First-principles data

compound & symmetry & case & functional & remark & result & experiment \\
\hline
CuH₄WNTe₄ & I-4, no. 82 & - & MACE-MPA-0+D3(BJ) (machine-learned potential) & without LO-TO splitting & highest zone-center phonon 3134 cm⁻¹ & - \\
VMoS₂Se₂ & R3m, no. 160 & biaxially strained by -0.8% in the (0001) plane & r2SCAN+D3(BJ) & - & strain normal to the (0001) plane 0.404 % & - \\
Ba4SrPbN2Bi2 & Cmmm & - & PBEsol & - & lowest optical phonon at the zone centre (negative if imaginary) -149.5 cm⁻¹ & - \\
β-Nb₂C & - & [11-20], [1-100] shear strain component = +3.38% & r2SCAN-L & - & calculated band gap 0.00 eV & unstrained NbC0.5 (alloy, orthorhombic): band gap = 0 eV (a metal, no gap) \\